{"formula": "HgRb2AsBr6", "sg": "Fm-3m", "xc": "r2SCAN+rVV10", "density [g/cm³]": 4.64, "energy above competing phases [meV/atom]": 78, "cohesive energy [eV/atom]": 2.49, "states at Fermi level [per eV per atom]": 0.19}
{"formula": "aluminium arsenite (AlAsO3)", "sg": "R-3", "xc": "DFT (r2SCAN)", "density [g/cm³]": 3.81, "energy above competing phases [meV/atom]": -2, "cohesive energy [eV/atom]": 5.29}
{"formula": "InZnCl3", "sg": "P1", "xc": "rev-vdW-DF2", "density [g/cm³]": 3.47, "energy above competing phases [meV/atom]": 6}
{"formula": "L21 AlCoMn2", "xc": "DFT (r2SCAN)", "density [g/cm³]": 6.28, "energy above competing phases [meV/atom]": -7, "cohesive energy [eV/atom]": 4.01, "states at Fermi level [per eV per atom]": 0.36}
{"formula": "Cu2AlBS4", "sg": "I-4", "xc": "DFT (r2SCAN)", "density [g/cm³]": 3.77, "energy above competing phases [meV/atom]": 12, "cohesive energy [eV/atom]": 4.36}
{"formula": "CdAlBiTe", "sg": "Pca21", "xc": "r2SCAN+rVV10", "density [g/cm³]": 5.99, "energy above competing phases [meV/atom]": 17, "cohesive energy [eV/atom]": 2.77}
{"formula": "Sc2GeO5", "sg": "P2_1/c", "xc": "DFT (r2SCAN)", "density [g/cm³]": 4.39, "energy above competing phases [meV/atom]": 44, "cohesive energy [eV/atom]": 6.34}
{"formula": "MgCaGeO4 olivine", "xc": "DFT (r2SCAN)", "density [g/cm³]": 3.73, "energy above competing phases [meV/atom]": 0, "cohesive energy [eV/atom]": 5.40}
{"formula": "PdTeCl2", "sg": "P-1", "xc": "r2SCAN+rVV10", "density [g/cm³]": 5.22, "energy above competing phases [meV/atom]": 4, "cohesive energy [eV/atom]": 3.05}
{"formula": "OsLaSi3", "sg": "I4mm", "xc": "DFT (r2SCAN)", "density [g/cm³]": 7.48, "energy above competing phases [meV/atom]": 3, "cohesive energy [eV/atom]": 5.88, "states at Fermi level [per eV per atom]": 0.37}
{"formula": "Ga7Pt4Tb3", "sg": "C2/m", "xc": "DFT (r2SCAN)", "density [g/cm³]": 11.36, "energy above competing phases [meV/atom]": 20, "states at Fermi level [per eV per atom]": 0.44}
{"formula": "Ru2ScB3", "sg": "Cmcm", "xc": "DFT-PBEsol", "density [g/cm³]": 7.47, "energy above competing phases [meV/atom]": 6, "states at Fermi level [per eV per atom]": 0.30}
{"formula": "Ba2PrOsO6", "sg": "C2/m", "xc": "DFT (r2SCAN)", "density [g/cm³]": 7.43, "energy above competing phases [meV/atom]": -44}
{"formula": "Al3Tb2Ge4", "sg": "Cmce", "xc": "DFT (r2SCAN)", "density [g/cm³]": 6.62, "energy above competing phases [meV/atom]": 56, "states at Fermi level [per eV per atom]": 0.23}
{"formula": "Fe7Ge", "sg": "I4/mmm", "xc": "DFT (r2SCAN)", "density [g/cm³]": 7.93, "energy above competing phases [meV/atom]": 66, "cohesive energy [eV/atom]": 4.55, "states at Fermi level [per eV per atom]": 0.50}
{"formula": "CdNa2TeS", "sg": "Ima2", "xc": "DFT (r2SCAN)", "density [g/cm³]": 3.84, "energy above competing phases [meV/atom]": 53, "cohesive energy [eV/atom]": 2.65}
{"formula": "Pr3PS2", "sg": "Immm", "xc": "DFT (r2SCAN)", "density [g/cm³]": 5.69, "energy above competing phases [meV/atom]": -4, "states at Fermi level [per eV per atom]": 0.36}
{"formula": "Zr5CrSb2", "sg": "I4/mcm", "xc": "DFT (r2SCAN)", "density [g/cm³]": 7.21, "energy above competing phases [meV/atom]": 33, "cohesive energy [eV/atom]": 5.16, "states at Fermi level [per eV per atom]": 0.75}
{"formula": "SrSbF5", "sg": "Pbcm", "xc": "r2SCAN+rVV10", "density [g/cm³]": 4.79, "energy above competing phases [meV/atom]": -38, "cohesive energy [eV/atom]": 4.62}
{"formula": "V11NiO18", "sg": "P1", "xc": "r2SCAN+U", "density [g/cm³]": 4.98, "energy above competing phases [meV/atom]": 15, "states at Fermi level [per eV per atom]": 0.23}
{"formula": "ilmenite-type ZnTiO3", "sg": "R-3", "xc": "vdW-DF3-opt2", "density [g/cm³]": 5.16, "energy above competing phases [meV/atom]": 10, "experimental value": "density 5.12 g/cm³ (298 K)"}
{"formula": "manganese trifluoride (MnF3)", "sg": "C2/c", "xc": "r2SCAN+U", "density [g/cm³]": 3.67, "energy above competing phases [meV/atom]": -82, "experimental value": "density 3.701 g/cm³ (monoclinic, VF3 type, powder, 291 K, X-ray diffraction)"}
{"formula": "Ti2Se3S3", "sg": "Pm", "xc": "r2SCAN+rVV10", "density [g/cm³]": 4.35, "energy above competing phases [meV/atom]": 51, "cohesive energy [eV/atom]": 4.44}
{"formula": "CsZnPO4", "sg": "Pna21", "xc": "DFT (r2SCAN)", "density [g/cm³]": 4.14, "energy above competing phases [meV/atom]": -70, "cohesive energy [eV/atom]": 4.73}